DFT results

Ge2 Nb1 Ta2(100) surface [P4/mbm], film thickness 3.4 Å; DFT-LDA (remark: doubtful: it includes the strain energy of another functional's geometry); surface energy γ 2.6 J/m^2
Cd1 Pb2 S1 Te2(11-20) surface [P-3m1], film thickness 6.5 Å; PET-MAD-S 1.6 (machine-learned potential); surface energy γ 0.4 J/m^2
As3 Ba1 Mn3(0001) surface [P63/m], film thickness 8.2 Å; MACE-MPA-0 (machine-learned potential); surface energy γ 0.9 J/m^2
ScPd4Au5 [P-1], (001) surface, 6.1 Å film; MACE-MPA-0 (machine-learned potential); surface energy γ 1.1 J/m^2
Ge2 W1(101) surface [I4/mmm], film thickness 6.1 Å; r2SCAN+SOC; surface energy γ 1.6 J/m^2
Ca2Pd2Cu [Fdd2], (100) surface, 4.8 Å film; SevenNet-0 (machine-learned potential); surface energy γ 0.9 J/m^2
Zr6C5O [C2/m], (010) surface, 14.8 Å film; DFT (r2SCAN); surface energy γ 3.9 J/m^2
Y2Mo2Ge2C [C2/m], (100) surface, 4.6 Å film; hybrid DFT (HSE06) (remark: doubtful: it includes the strain energy of another functional's geometry); surface energy γ 2.4 J/m^2
HfV2P [Cmcm], (100) surface, 6.7 Å film; MACE-MPA-0 (machine-learned potential); surface energy γ 2.4 J/m^2
C14 ZrV2(10-10) surface, film thickness 13.4 Å; vdW-DF2 (remark: doubtful: it includes the strain energy of another functional's geometry); surface energy γ 1.8 J/m^2
Co3 Cu4(010) surface [Imm2], film thickness 8.9 Å; DFT (r2SCAN); surface energy γ 2.0 J/m^2
Al4 Cu1 Ni2(010) surface [Amm2], film thickness 5.5 Å; hybrid DFT (HSE06) (remark: doubtful: it includes the strain energy of another functional's geometry); surface energy γ 1.8 J/m^2
CoAuIn [P3m1], (11-20) surface, 4.4 Å film; PBEsol+SOC; surface energy γ 0.9 J/m^2
Pd4CuSn [C2/m], (010) surface, 8.6 Å film; BEEF-vdW (remark: doubtful: it includes the strain energy of another functional's geometry); surface energy γ 1.3 J/m^2
Ba1 K1 Sb1(11-20) surface [P63/mmc], film thickness 11.9 Å; MS2 (remark: doubtful: it includes the strain energy of another functional's geometry); surface energy γ 0.4 J/m^2
Cr1 Mo4 W4(010) surface [Fmmm], film thickness 14.0 Å; hybrid DFT (HSE06) (remark: doubtful: it includes the strain energy of another functional's geometry); surface energy γ 3.6 J/m^2